First-principles data

r2SCAN+rVV10 run on adsorbate-free Au(111), reaction CoCp(CO)2 → Co(C5H5)(CO)* + CO* (dissociative adsorption), 1.16 nm² cell finished: Bader charge of the reacting Co atom at the transition state = 0.72 e, Bader charge of the reacting C atom at the transition state = 1.06 e
r2SCAN+rVV10 run on adsorbate-free Co(0001), reaction TaCl5 → TaCl4* + Cl* (dissociative adsorption), 0.84 nm² cell finished: Bader charge of the reacting Co atom at the transition state = -0.33 e, Bader charge of the reacting Ta atom at the transition state = 2.02 e, Bader charge of the reacting Cl atom at the transition state = -0.59 e